{"formula": "Zr2TiSe6", "sg": "P-31m, trigonal", "xc": "vdW-DF-cx", "remark": "doubtful: the gap is so narrow that the bands may be crossed or inverted", "computed energy band gap [eV]": 0.1}
{"formula": "Ti3CrPt12", "sg": "P4/mmm", "xc": "DFT (r2SCAN)", "density of states within about 0.4 eV of the Fermi energy [states/eV per atom]": 0.561, "near-EF spin polarization [%]": 29.39, "largest local spin magnetic moment μ_spin [μ_B]": 3.520}
{"formula": "CaYPd6", "sg": "P-6m2, hexagonal", "case": "neutral Ca_Y, supercell size: 48 atoms", "xc": "DFT (r2SCAN)", "density of states within about 0.4 eV of the Fermi energy [states/eV per atom]": 0.653}
{"formula": "Sn3PtS5Te3", "sg": "Cm, monoclinic", "case": "neutral V_S (site 5 of 5), supercell size: 24 atoms", "xc": "r2SCAN+D3(BJ)", "density of states within about 0.4 eV of the Fermi energy [states/eV per atom]": 0.213}
{"formula": "ordered Zr0.75Ti0.25Sb0.5As0.5", "sg": "P3m1, trigonal", "case": "neutral Ti_As (next to 3 Ti and 3 Zr), 32-atom host supercell, chemical potentials taken from the elemental phases", "xc": "DFT (PBEsol)", "defect formation energy [eV]": 4.2}
{"formula": "TiPt2S2Se4", "sg": "P-3m1, trigonal", "xc": "vdW-DF-C09", "density of states within about 0.4 eV of the Fermi energy [states/eV per atom]": 0.296}
{"formula": "RhAg2F8 (100)", "sg": "C2/m, monoclinic", "case": "film 9.6 angstroms in thickness", "xc": "DFT (r2SCAN)", "magnetic moment per atom [μ_B/atom]": 0.2}
{"formula": "Co9AgCu2", "sg": "C2/m, monoclinic", "case": "Pt_Cu, 1-in-8 replacement", "xc": "r2SCAN+rVV10", "remark": "doubtful: it includes the strain energy of another functional's geometry", "substitutional energy [eV]": -0.7}
{"formula": "ordered PtS0.5SeTe0.5", "sg": "Pm, monoclinic", "xc": "r2SCAN+D3(BJ)", "density of states within about 0.4 eV of the Fermi energy [states/eV per atom]": 0.232}
{"formula": "ZrTi3Zn8", "sg": "P3m1", "xc": "hybrid DFT (HSE06)", "density of states within about 0.4 eV of the Fermi energy [states/eV per atom]": 0.347, "near-EF spin polarization [%]": -8.10, "largest local spin magnetic moment μ_spin [μ_B]": 1.575}
{"formula": "CaCoNi2Ga4", "sg": "R-3m", "xc": "DFT (PBEsol)", "average volume per atom [Å³/atom]": 15}
{"formula": "Cd8Se5Te3", "sg": "P3m1", "case": "neutral Se vacancy (site 5 of 5), 48-atom cell, from the pure elements", "xc": "DFT (r2SCAN)", "defect formation energy [eV]": 3.2}
{"formula": "K2PtI3Br", "sg": "Amm2, orthorhombic", "xc": "DFT (PBEsol)", "remark": "doubtful", "static dielectric constant κ": 6}
{"formula": "SnGePb5Si", "sg": "P222, orthorhombic", "xc": "PET-OMAD-S (machine-learned potential)", "bulk modulus [GPa]": 37}
{"formula": "TiAuZn2", "case": "(110) surface slab, thickness ~9 Å, Ag replacing the outermost Zn atoms", "xc": "hybrid DFT (HSE06)", "computed energy band gap [eV]": 0.0}
{"formula": "YRh4Ge2 (001)", "sg": "P4_2/mnm, tetragonal", "case": "film 9.6 angstroms in thickness", "xc": "DFT (r2SCAN)", "computed energy band gap [eV]": 0.0}
{"formula": "VNiP", "sg": "P-62m", "case": "O substituting for P (3-fold site), 1 in 9", "xc": "AM05", "density of states within about 0.4 eV of the Fermi energy [states/eV per atom]": 0.959}
{"formula": "Ba3CaTe3Se", "sg": "Amm2", "xc": "DFT (r2SCAN)", "remark": "doubtful", "average electron effective mass [m_e]": 0.39}
{"formula": "CrMoAg6S8", "sg": "Amm2", "xc": "DFT (PBEsol)", "density of states within about 0.4 eV of the Fermi energy [states/eV per atom]": 0.276, "near-EF spin polarization [%]": 42.76, "largest local spin magnetic moment μ_spin [μ_B]": 1.688, "ΔE_mix vs. I-42m CrAg3S4 and I-42m MoAg3S4 [meV/atom]": -10.97}
{"formula": "AgCu4Al2", "case": "(100) surface slab, film thickness ~8 Å, plane indexed on the ordered lattice, Ni replacing the outermost Ag atoms", "xc": "HISS", "work function [eV]": 4.1}
{"formula": "Pb3Se2Te", "sg": "P-3m1, trigonal", "case": "neutral V_Te, 24-atom host supercell, chemical potentials taken from the elemental phases", "xc": "DFT (r2SCAN)", "defect formation energy [eV]": 2.4}
{"formula": "CaZr4Zn5 (110)", "sg": "P4/mmm, tetragonal", "case": "film 9.5 angstroms in thickness", "xc": "vdW-DF-C09", "work function [eV]": 3.4}
{"formula": "TaFeB4", "sg": "P6/mmm", "case": "(11-20) surface, 4.6 Å film", "xc": "DFT (r2SCAN)", "magnetic moment per atom [μ_B/atom]": 0.3}
{"formula": "HfLi3AuHg", "sg": "P3m1, trigonal", "xc": "vdW-DF-cx", "remark": "doubtful: it includes the strain energy of another functional's geometry", "E_f [eV atom⁻¹]": -0.2}
{"formula": "In2GaP2Sb", "sg": "Cm, monoclinic", "xc": "DFT (PBEsol)", "remark": "without LO-TO splitting", "highest Γ-point phonon frequency [cm⁻¹]": 343}
{"formula": "Cs5F4Cl", "sg": "C2/m, monoclinic", "case": "neutral H_i, 30-atom host supercell, chemical potentials taken from the elemental phases", "xc": "optB88-vdW", "remark": "doubtful: it includes the strain energy of another functional's geometry", "defect formation energy [eV]": 3.6}
{"formula": "L12 Fe3Ge", "case": "Pd_Ge, 1-in-8 replacement", "xc": "DFT (r2SCAN)", "remark": "doubtful: the k-mesh, or the interpolation on it, may be too coarse", "lattice constant a [Å]": 3.658, "⟨dNN⟩ (dopant site, 12-fold coordination) [Å]": 2.616, "volume change per atom [%]": -0.742}
{"formula": "CoPt7Ni6", "sg": "C2/m, monoclinic", "case": "Cu_Pt (site 1 of 4), 1-in-21 replacement", "xc": "DFT (PBEsol)", "substitutional energy [eV]": 0.2}
{"formula": "MnPdNiAu", "sg": "I-4m2", "case": "Ga substituting for Ni, 1 in 8", "xc": "DFT (PBEsol)", "remark": "doubtful", "density of states within about 0.4 eV of the Fermi energy [states/eV per atom]": 0.762, "largest local spin magnetic moment μ_spin [μ_B]": 3.741, "near-EF spin polarization [%]": 1.84}
{"formula": "ordered GeS0.25Se0.75", "sg": "Pc, monoclinic", "case": "neutral Se_S, 32-atom host supercell, chemical potentials taken from the elemental phases", "xc": "DFT (r2SCAN)", "remark": "doubtful: it includes the strain energy of another functional's geometry", "defect formation energy [eV]": 0.1}
{"formula": "LuTeH (11-20)", "sg": "P-6m2, hexagonal", "case": "film 5.8 angstroms in thickness", "xc": "DFT (PBEsol)", "surface energy σ [J/m^2]": 1.0}
{"formula": "Na2TlInS4", "sg": "P2/m, monoclinic", "case": "Cd_Tl, 1-in-4 replacement", "xc": "r2SCAN+D3(BJ)", "substitutional energy [eV]": 0.0}